| crystal | space group | case | functional | remark | result |
|---|---|---|---|---|---|
| YbB6 | Pm-3m | electrons | HSE06 + SOC | - | highest power factor normalised by the relaxation time at room temperature 16 ×10¹⁰ W/(m K² s); highest power factor normalised by the relaxation time at 600 K 19 ×10¹⁰ W/(m K² s); highest power factor normalised by the relaxation time at 900 K 29 ×10¹⁰ W/(m K² s) |
| Si2CN4(100) covered by NbAs(001) | - | - | r²SCAN+rVV10 | - | interface dipole potential -0.48 eV |
| La2Sn5 deposited on InGaP2(001) | - | - | r²SCAN with HSE06 band edges | this method failed its lab check | n-type Schottky barrier height 0.18 eV; p-type Schottky barrier height 1.55 eV |
| In0.1875Al0.8125N/Al0.5Ga0.5N interface, pseudomorphic on GaN(0001) | - | - | HSE06 + SOC | this method failed a lab check: barrier for holes | valence band offset Ev(In0.1875Al0.8125N) − Ev(Al0.5Ga0.5N) -0.069 eV |
| CuMn2O4 (copper manganite) | Imma | - | r²SCAN+U | - | saturation magnetic polarisation Js 1.11 T |
| NiAgAu | P4/nmm | - | r²SCAN + SOC | - | anisotropy constant K 2.84 MJ/m³; magnetic anisotropy energy (MAE) 0.80 meV per magnetic atom |
| Y3RuAu2 | P4/mmm | - | DFT (r2SCAN) | - | main component Vzz of the EFG tensor at Au -5.11 ×10²¹ V/m²; Au quadrupolar asymmetry parameter ηQ 0.00 |
| CuAuGe | P4/nmm | 197Au Mössbauer spectrum | DFT (r2SCAN) | - | nuclear quadrupole splitting of Au -0.86 mm/s; main component Vzz of the EFG tensor at Au -8.10 ×10²¹ V/m²; Au quadrupolar asymmetry parameter ηQ 0.00 |